DFT results

## gadolinium-doped wurtzite GaN (33.3% of cation sites), (0001) film, equibiaxial strain 0%, one SQS realization, cell contents Ga32Gd16N48
HSE06 on r2SCAN+rVV10 geometries results
remark: this method missed its lab check; 4f levels left out
theoretical band gap Eg (counting any defect levels): 2.90 eV

## tetragonal (P42/nmc) Hf0.5Zr0.5O2 co-doped with La on 3.12% and Sc on 3.12% of the cation sites, with compensating vacancies on 1.56% of the O sites, stress-free, Hf15Zr15LaScO63 SQS supercell, one configuration
HSE06 on r2SCAN+rVV10 geometries results
remark: not checked against measurements; the tetragonal cell is distorted, and is tetragonal only on average
theoretical band gap Eg (counting any defect levels): 5.74 eV

## wurtzite GaN with Be on 12.5% of the cation sites and compensating vacancies on 4.17% of the N sites, stress-free, one quasi-random Ga42Be6N46 cell, uniform polarization reversal through the layered hexagonal structure
HSE06 on r2SCAN+rVV10 geometries results
theoretical band gap Eg (at the transition state): 1.91 eV

## lutetium-doped wurtzite AlN (8.33% of cation sites), (0001) film, equibiaxial strain 0%, one SQS realization, cell contents Al44Lu4N48
HSE06 on r2SCAN+rVV10 geometries results
remark: this method missed its lab check
theoretical band gap Eg (counting any defect levels): 5.18 eV